First-principles data

Ga3PtNi2 (space group #19), (210)-oriented surface, no spin
functional: r2SCAN
work function: 4.75 eV

Ba3Si2O7 (space group #14)
functional: r2SCAN
shear modulus: 29 GPa
Young's modulus: 75 GPa

Ce2Sr2O5 (space group #55)
functional: r2SCAN
volume: 17.0 Å³ per atom

Cu2Ba2Te (space group #166), (10-11)-oriented surface
functional: PBEsol
surface energy: 0.58 J/m²

MgLiB3C3 (space group #167)
functional: r2SCAN
bulk modulus: 158 GPa

VCu2CsS4 (space group #40)
functional: r2SCAN+rVV10
bulk modulus: 29 GPa

MoTl2O4 (space group #5)
functional: r2SCAN+rVV10
net magnetic moment: 0.00 μB per atom

HfMg2B3 (space group #164)
functional: r2SCAN
formation energy: -0.56 eV per atom

NiGa2Se4 (space group P-3m1)
functional: r2SCAN
shear modulus: 18 GPa
Young's modulus: 44 GPa

ThB2C2 (space group #127)
functional: r2SCAN
shear modulus: 146 GPa
Young's modulus: 354 GPa

CuSbS2 (space group #156)
functional: r2SCAN
density: 5.03 g/cm³
cohesive energy: 3.30 eV/atom
experimental value: CuSbS2 (chalcostibite, Pnma): density 4.95 g/cm³ (natural mineral)

Sr6MgHfB6O18 (space group #148)
functional: HSE06
formation energy: -2.98 eV per atom

Al2TaTi (space group #59)
functional: r2SCAN
formation energy: -0.31 eV per atom

RuNiW2 (space group #139)
functional: r2SCAN
shear modulus: 136 GPa
Young's modulus: 355 GPa

BiScO4 (space group P2/c), (11-1) surface
functional: r2SCAN
remark: a learned potential puts a cut that couldn't be used 0.09 J/m² lower
semilocal ionisation energy: 7.72 eV
semilocal electron affinity: 6.05 eV

KScTe2 (space group I4/mcm)
functional: r2SCAN
density: 3.93 g/cm³
energy above competing phases: 151 meV/atom
cohesive energy: 3.69 eV/atom

Zn2SnSiN4 (space group Pna21), (110) surface
functional: r2SCAN+rVV10
surface energy: 1.68 J/m²

SnTi3 (space group #225), (210)-oriented surface
functional: r2SCAN
surface energy: 1.66 J/m²

LuCsO2 (space group #166), (10-11)-oriented surface
functional: r2SCAN+rVV10
surface energy: 0.67 J/m²

Ti4CoGa (space group P4/mcc), no spin
functional: r2SCAN
formation energy: -0.26 eV per atom

Sn3Ir4LaSb9 (space group #146)
functional: r2SCAN+rVV10
volume: 23.9 Å³ per atom

CdLu2Se4 (space group #62)
functional: r2SCAN+rVV10
formation energy: -1.67 eV per atom

Al3Zr4La2C3 (space group #12), (13-2)-oriented surface
functional: r2SCAN
work function: 3.32 eV

Sn5InBeMg2Cu11Te20 (space group #82)
functional: r2SCAN
net magnetic moment: 0.00 μB per atom

Y2Cu2O3HSeS (space group #160)
functional: r2SCAN+D4
density: 5.25 g/cm³
energy above competing phases: 38 meV/atom
states at Fermi level: 0.26 per eV per atom

Sr4Ca6O26P6 (space group #147)
functional: r2SCAN
density: 3.62 g/cm³
energy above competing phases: 12 meV/atom
cohesive energy: 5.79 eV/atom

Sc3TiO6 (space group Ia-3)
functional: r2SCAN+U
volume: 11.7 Å³ per atom

Co3ReGe5Te3 (space group #7), (010)-oriented surface, no spin
functional: r2SCAN
surface energy: 0.93 J/m²

NiAs-type NbS (space group #194)
functional: r2SCAN
formation energy: -1.07 eV per atom

ZnHg2Nb6 (space group #139)
functional: r2SCAN+rVV10, with faces that a learned potential relaxed and DFT didn't
formation energy of a 5 nm particle, from slabs that a learned potential relaxed and DFT didn't: 0.294 eV per atom

witherite (BaCO3) (space group Pnma)
functional: r2SCAN
shear modulus: 23 GPa
Young's modulus: 61 GPa

RuMg3I8 (space group #186), lithium dopant on a magnesium site
functional: the study of a defect (r2SCAN+rVV10, against HSE06's band edges)
defect's formation energy in mid-gap, under the growth that favours it: -0.43 eV